First-principles data

Q: What does r2SCAN give for Pd5Sn in Cmme?
A: The crystallographic density Dx is 11.50 g/cc, the signed distance to the hull of all other phases (positive above) is -3 meV per atom, the atomization energy per atom is 4.30 eV atom⁻¹ and the total DOS at the Fermi energy is 0.48 per eV per atom.

Task: estimate the PBEsol result for monoclinic Hf₃Zr₂N₄ in C2/m, #12.
Answer: crystallographic density Dx 11.12 g/cc, signed distance to the hull of all other phases (positive above) 20 meV per atom and total DOS at the Fermi energy 0.39 per eV per atom